SnPtS4 (space group P2/m) / HSE06@PBE / theoretical electronic band gap: 1.3 eV
Na4CaCS (space group P-6m2), P substituting for S, 1 in 4 / LAK (remark: doubtful: it includes the strain energy of another functional's geometry) / ΔE_sub: 2.8 eV
HgCd2S2Se (space group P3m1, no. 156) / MACE-MPA-0 (machine-learned potential) / enthalpy of formation: -0.5 eV per atom
Ga6N5P (space group P3m1, no. 156), O_N (site 2 of 5), 1 of 15 replaced / r2SCAN / unit-cell edge length a: 3.305 angstrom / lattice parameter c: 16.29 angstrom / average distance from the dopant site to its 4 nearest neighbors: 2.069 angstrom / volume change per atom: 1.246 %
MgIn6HfO12 (space group C2, no. 5) / LDA (remark: doubtful: it includes the strain energy of another functional's geometry) / enthalpy of formation: -2.1 eV per atom
rhombohedral GeSb2Te4, (10-11) surface, 3.7 Å thick / PBEsol (remark: doubtful: it includes the strain energy of another functional's geometry) / surface energy per unit area: 0.5 J m-2
Ta2SiGe (space group Pmmm) / r2SCAN / average DOS within approximately ±0.4 eV of the Fermi level: 0.410 states/eV per atom
hexagonal MoTe2 / GLLB-SC (remark: doubtful) / direction-averaged hole mass mh (harmonic mean): 1.513 m_0
Al5PAs4 (space group Imm2, no. 44), (100) surface, 6.0 Å thick / r2SCAN / electron affinity (EA): 5.1 eV
Al4AsN3 (space group Pm-3m, no. 221) / PW91 / theoretical electronic band gap: 0.5 eV
Nb (space group I4/mmm, no. 139), Nb_i^{0}, +1.5% biaxial strain in the (001) plane, 32-atom supercell / PBEsol / largest atomic shift in the host crystal: 1.153 angstrom
Ba5Al5Pb (space group P-6m2, no. 187), Pb_i^{0}, 33-atom simulation cell / PBE / largest atomic shift in the host crystal: 3.593 angstrom